Simulation summary

[RPBE//rev-vdW-DF2] reaction Ir(CH2CHCH2)3* + O* → Ir(CH2CHCH2)2(CH2CCH2)* + OH* on Ir(211) precovered with 7.7 O per nm², simulation cell of 1.82 nm² in the surface plane (remark: the surface itself rearranges; the layer rearranges into a higher form than its reference, and a lower one may exist): activation energy relative to the separately adsorbed reactants = 2.92 eV
[DD-r2SCAN] monoclinic O2Zr, Cd_Zr, spin magnetic moments of 0 and 1 μB in charge states 0 and -1, respectively (remark: a lower electronic state was found; one charge is never the lowest (negative U); one vibration describes it poorly; the host also self-traps holes; from an extrapolated curve; such barriers missed their lab check, and real ones can be far lower): non-radiative hole-capture barrier by Marcus theory, starting from charge state -1 = 0.18 eV
[r2SCAN with half a core hole] amorphous phase of In-Ga-Zn-O with 2:1:3 cation stoichiometry, O atom (neighbours Zn at 1.90 Å (which has 4 O), Zn at 1.92 Å (5 O), In at 2.17 Å (6 O), Zn at 2.50 Å (5 O)), defect-free, melt-quenched sample 1, broadened by 1 eV, energy scale aligned to the experimental peak of ZnO (remark: such values missed their lab check; a learned potential made the glass): X-ray absorption onset E_onset at the O K edge (0.25 Mb criterion) = 531.10 eV, spectral centroid E_c of the oxygen K-edge absorption in the range 528 to 548 eV = 538.89 eV, position of the 1st of 2 absorption peaks at the O K edge = 534.7 eV, hν at the 2nd of 2 O K-edge absorption maxima = 539.0 eV
[r2SCAN+rVV10] GaN(10-10):F,H (one F per top Ga, one H per top N) with 6.1 N nm⁻² each swapped for 3 F, lateral cell area of 0.99 nm² (remark: from a provisional projection): F-Ga ICOHP (avg.), added F attached to 2 Ga = -4.33 eV, average F–Ga ICOBI of added F atoms coordinated to 2 Ga = 0.38
[optB86b-vdW on r2SCAN geometries] AlRh [Pm-3m, cubic], indium impurity atoms dissolved, rich limits from the elemental reference phases or the onset of spontaneous vacancy formation, neglecting secondary compound phases (remark: the same calculation in r2SCAN missed its lab check; may not be converged with the cell's size; this route is in doubt): activation energy for Rh-vacancy-mediated diffusion at equilibrium under Rh-rich conditions, referenced to the most stable site = 9.04 eV, activation energy for Rh-vacancy-mediated diffusion at equilibrium under Al-rich conditions, referenced to the most stable site = 3.84 eV
[r2SCAN] amorphous InGaZnO4 of low density (5.53 g/cm³), Ga atom (neighbours O at 1.83 and 1.86 Å; H at 1.73 Å; nearest metal Zn at 3.00 Å; 1.73 Å from the defect) with the most spin in its sphere at an O vacancy holding one H (charge 0; as H on metal; the missing O was bonded to 1 Ga and 2 Zn; nearest metals Zn at 1.6 Å, Zn at 1.8 Å, Ga at 2.2 Å, Zn at 3.3 Å and Ga at 3.3 Å) (remark: a learned potential made the glass; this form is never the stable one in HSE06): integrated s spin density within the atom's PAW sphere = 0.164 electrons, n_p↑ − n_p↓ within the atomic PAW sphere = 0.129 electrons, local d spin magnetization in the PAW sphere = 0.000 electrons
[RPBE//r2SCAN+rVV10] SnF4 bulk phase [I4/mmm], etch reaction SnF4(s) + 3 NH3(g) → SnF(NH2)3(g) + 3 HF(g) (remark: only r2SCAN+rVV10 has a lab check's verdict): total reaction energy per atom removed = 1.76 eV
[r2SCAN+rVV10] methyl-terminated OSG (SiCOH) with Me/Si = 1.0 (Si22C22O33H66 cell), reaction Si-O + H2S → Si-SH + H-O of one molecule with one Si-O bond, transition structure for one 1.62 Å bond taken as typical, between an attacked Si with 3 O and 1 C nearest neighbours and a leaving O with 2 Si at 148° to the bond (remark: the glass is a bond-switching model): Bader effective charge of the Si being attacked = 3.00 e, QTAIM charge of the leaving O atom = -1.53 e, Bader charge on the S atom of the molecule = -0.60 e, q_Bader(transferred H) = 0.68 e